Simulation summary

At the r2SCAN+U level, Mo4WFe5Sr10O30 in #2 shows an atomic volume of 12 Å3/atom.
According to r²SCAN, RhScTe in #186 has an atomic volume of 21 Å3/atom.
At the r²SCAN level, Al4Ga2Be2O11 in #15 shows a modulus of elasticity in shear of 123 GPa and a modulus of elasticity in tension of 306 GPa.
At the r²SCAN level, Fr2Mo2O7 in P-1 shows a theoretical VBM–CBM gap of 4.5 eV.